{"compound": "ZrGeO4", "space_group": "Cmmm", "method": "PBEsol", "heat of formation [eV atom⁻¹]": -2.56}
{"compound": "CuMo5", "space_group": "Cmmm", "method": "PET-OMat-S (machine-learned potential)", "heat of formation [eV atom⁻¹]": 0.21}
{"compound": "Hg2V2O7", "space_group": "C2/m", "method": "r2SCAN", "heat of formation [eV atom⁻¹]": -1.77}
{"compound": "Li2AlF5", "space_group": "P4/mmm", "method": "WC", "heat of formation [eV atom⁻¹]": -2.99}
{"compound": "KErTe2", "space_group": "R-3m", "method": "PBEsol", "heat of formation [eV atom⁻¹]": -1.33}
{"compound": "Mg2Cd2SeTe3", "space_group": "Fmm2", "method": "r2SCAN", "heat of formation [eV atom⁻¹]": -0.88}
{"compound": "LaAg3Al", "space_group": "Cm", "method": "PBEsol", "heat of formation [eV atom⁻¹]": -0.25}
{"compound": "PdPt3Ag", "space_group": "C2/c", "method": "r2SCAN+rVV10", "heat of formation [eV atom⁻¹]": 0.00}